Computed values

Compound & Space group & Case & Theory & Remark & Static ε$_{r}$ \\
\hline
Lu2Al2GaN5 & R-3m & - & r2SCAN & - & 37.6 \\
Ag$_{2}$Al$_{2}$Se$_{2}$TeS & P1 & at 2 GPa & PBEsol & - & 10.0 \\
Cs$_{2}$MgI$_{2}$Cl$_{2}$ & I4/mmm & -2.25% [100] uniaxial strain, lateral dimensions fixed & r2SCAN & - & 10.4 \\
Al$_{4}$P$_{2}$AsSb & I$\bar{4}$ & - & PBEsol & doubtful & 11.8 \\
Ag$_{2}$CuGaF$_{6}$ & C2/m & - & r2SCAN & - & 7.4 \\
AcZn$_{2}$PN$_{4}$ & I$\bar{4}$2m & under biaxial strain of +1.5% in the (100) plane & PBEsol & - & 17.4 \\
AgGaCl$_{3}$Br & P1 & - & PBEsol & - & 5.4 \\
SnGe$_{2}$S$_{6}$ & C2/c & - & PBEsol & - & 10.5 \\